Calculated properties

* low-density a-InGaZnO<sub>4</sub> (ρ = 5.53 g/cm³), Ga atom (bonded to 5 O; 3.76 Å from the defect) at interstitial H (charge -1; as H on metal; nearest metals Zn at 1.6 Å, Zn at 1.7 Å, In at 3.2 Å, In at 3.4 Å and Zn at 3.4 Å): r2SCAN meta-GGA (remark: not checked against measurements; a learned potential made the glass; usually not the lowest form at this charge; without the cell's charged background, about 0.2 eV higher per unit of positive charge; with the core hole its sign may differ) Ga 1s BE shift (initial state only) vs. mean Ga BE of the defect-free film 0.17 eV, initial-state contribution to the Ga 1s binding energy shift, referenced to the same atom with no defect present 0.09 eV
* Ga<sub>2</sub>O<sub>3</sub> (amorphous), Ga atom (bonded to 5 O; to 6 O without the defect; 2.08 Å from the defect) at an O vacancy (charge +2; the missing O was bonded to 4 Ga; nearest metals Ga at 1.9 Å, Ga at 2.1 Å, Ga at 2.4 Å, Ga at 2.6 Å and Ga at 3.1 Å): r2SCAN meta-GGA (remark: not checked against measurements; a learned potential made the glass; without the cell's charged background, about 0.2 eV higher per unit of positive charge; with the core hole its sign may differ) Ga 1s BE shift (initial state only) vs. mean Ga BE of the defect-free film 0.00 eV, initial-state contribution to the Ga 1s binding energy shift, referenced to the same atom with no defect present 0.14 eV